DFT-r2SCAN run on LuZrPSe in R3m finished: ρab (phonon-limited, 300 K) = 45.83 μΩ·cm, c-axis electron-phonon resistivity at 300 K = 127.3 μΩ·cm, electron-phonon coupling strength λ = 0.229, electron mean free path at 300 K = 8.153 nm
DFT-PBEsol run on Zr₃NiN in Cmcm, No. 63 finished: density of states within about 0.4 eV of the Fermi energy = 0.608 states/eV per atom, Voigt–Reuss–Hill shear modulus = 84.27 GPa, Young's modulus (Voigt–Reuss–Hill average) = 216.8 GPa, largest normal-mode wavenumber at the simulation cell's Brillouin-zone center = 506.7 cm⁻¹, Poisson's ratio (Hill) = 0.286, longitudinal wave velocity of the polycrystalline aggregate = 6.199 km/s